According to r2SCAN-D4//ωB97X-D3(BJ), the gas-phase dissociative electron attachment e⁻ + SbMe2Ph → SbMe2⁻ + Ph (remark: not checked against measurements) has a thermodynamic threshold (T = 0 K) of 1.94 eV.
At the DFT (r2SCAN) level, Sc-doped polar orthorhombic Hf0.25Zr0.75O2 (Pca2₁) with Sc on 6.25% of cation sites and charge-compensating vacancies on 1.56% of O sites (stress-free, one quasi-random Zr23Hf7Sc2O63 cell, uniform polarization reversal with the polar and spacer layers swapping roles) (remark: the same calculation in r2SCAN+rVV10 missed its lab check; real films switch at far lower fields) shows an intrinsic coercive field from max. dE/dP along the path, forward switching of 9.7 MV/cm and a theoretical intrinsic coercivity from the steepest slope of the polarization-reversal path, backward of 8.7 MV/cm.
According to r2SCAN+rVV10 on rescaled PBEsol geometries, adsorbed atomic I on the (111) surface of cubic Cu in Fm-3m (unreconstructed, with the A step (close-packed, with a square microfacet), on the vicinal (557) surface with terraces 12.4 Å wide, one I per 7.6 Å of step, with I in the terrace's middle, in an hcp hollow, bonded to 3 Cu of the terrace) (remark: not checked against measurements) has a relative energy ΔE with respect to the most favorable terrace site of 0.03 eV.
At the DD-r2SCAN level, Zn_Ga–V_Ga in wurtzite GaN in P6_3mc (net spin 2 μB at charge 0 and 3 μB at charge -1, in a metastable form at charge 0) (remark: the same atoms are lower as another defect; may be a broken-symmetry spin state; the spin is unsure; the carrier's state changes on the way, so the curve is extrapolated; the carrier changes its orbital on the way; from an extrapolated curve; such barriers missed their lab check, and real ones can be far lower) shows a height of the crossing point above the initial-state minimum in the configuration coordinate diagram, electron capture at q = 0 of 1.93 eV.